Q: What does r2SCAN give for the (100) surface of Mg2Cd2HgTeSe4 (C2) (14.5 Å film) (remark: doubtful: the cells may differ in a second way, such as a distortion that only some of them made, so their differences needn't come from the stated change)?
A: The surface energy is 0.69 J/m².

Task: estimate the RPBE result for the (001) surface of rock-salt PbTe (Fm-3m) (6.6 Å film) (remark: doubtful: it includes the strain energy of another functional's geometry).
Answer: surface energy 0.04 J/m²

Task: estimate the PBE result for a TaNbCN(010) slab (Cm) (film thickness 7.5 Å).
Answer: surface energy 2.74 J/m²

Task: estimate the PBEsol result for a Be3ZnO4(110) slab (Amm2) (film thickness 6.4 Å).
Answer: surface energy 1.32 J/m²

Q: What does r2SCAN give for a ScInN2(110) slab (P4/mmm) (film thickness 4.5 Å)?
A: The surface energy is 1.08 J/m².

Task: estimate the PBEsol+D3(BJ) result for a rhombohedral bismuth(11-20) slab (R-3m) (film thickness 4.6 Å) (remark: doubtful: it includes the strain energy of another functional's geometry).
Answer: surface energy 0.56 J/m²
In the lab, Bi (phase not stated) shows a mean surface energy of 0.5 J/m² (513 K).

Task: estimate the r2SCAN result for a VReSi4(100) slab (C2/m) (film thickness 15.3 Å) (remark: doubtful: it includes the strain energy of another functional's geometry).
Answer: surface energy 2.55 J/m²

Task: estimate the PW91 result for a (11-20)-oriented surface of gallium(III) sulfide (Ga2S3) (R-3c) (film thickness 9.3 Å) (remark: doubtful: it includes the strain energy of another functional's geometry).
Answer: surface energy 0.36 J/m²

Q: What does WC give for an Al2PAs(100) slab (Pmn2_1) (film thickness 9.9 Å) (remark: doubtful: it includes the strain energy of another functional's geometry)?
A: The surface energy is 0.89 J/m².

Task: estimate the r2SCAN result for a Co2NiSi6(100) slab (I4/mmm) (film thickness 3.8 Å).
Answer: surface energy 1.74 J/m²

Q: What does LDA give for the (101) surface of LaMn2Ge2 (I4/mmm) (11.4 Å film) (remark: doubtful: it includes the strain energy of another functional's geometry)?
A: The surface energy is 1.76 J/m².

Q: What does r2SCAN give for the (001) surface of CdO (Fm-3m) (11.9 Å film) (remark: doubtful: it includes the strain energy of another functional's geometry)?
A: The surface energy is 0.82 J/m².
As measured, CdO (Fm-3m) has a mean surface energy of 0.5 J/m² (rough surface enthalpy from heat of dissolution of powder, heat of solution calorimetry).